| Formula | Space group | Functional | Result |
|---|---|---|---|
| CdZnTe2 | I-42d | r²SCAN | formation energy -0.56 eV per atom |
| Mn4CoGa | C2/m | PET-OMat-S (machine-learned potential) | max. Γ phonon freq. (computed cell) 289.2 cm-1 |